First-principles data

At the r2SCAN+U level, tetragonal Sr₂FeAlO₆ in P4/mmm shows a root-mean-square displacement of Sr along one axis at 298 K of 0.072 Å, a root-mean-square displacement of Fe along one axis at 298 K of 0.053 Å, a root-mean-square displacement of Al along one axis at 298 K of 0.062 Å and a root-mean-square displacement of O along one axis at 298 K of 0.079 Å.